DFT results

MgAg₂SiS₄ [I4̄2m]
functional: B3PW91
computed smallest direct gap: 3.065 eV

Cu2Co [P-3m1]
functional: LDA
density of states within about 0.2 eV of the Fermi level: 1.079 states/eV per atom
spin polarisation near the Fermi level: -68.84 %
largest spin moment on one atom: 1.212 μB

Rb₂MgHgF₆ [Fm3̄m]
functional: LDA
computed smallest direct gap: 3.198 eV

Mn₄Fe₃Ni [P4/mmm]
functional: r²SCAN
remark: doubtful: the cells may be in different spin or electronic states, so their differences needn't come from the stated change
lowest optical phonon at the zone centre (negative if imaginary): 114.3 cm⁻¹

Cs₂TlVSe₄ [I4̄2m], -2.25% uniaxial strain along [110]
functional: r²SCAN
energy relative to the unstrained cell: 0.162 meV/atom
uniaxial stress, positive in tension: -0.064 GPa

AlGe₂Sb [I4̄2d]
functional: HSE06
volume: 26 Å³ per atom

magnesium orthosilicate [Fddd]
functional: PBEsol
energy of formation: -2.8 eV per atom
measured: Mg2SiO4 (forsterite, Pnma): formation enthalpy -2174.4 kJ/mol (298 K, assessed for consistency with phase equilibria)

Ba2Ca2P2O [I4/mmm]
functional: HSE06
computed smallest direct gap: 1.141 eV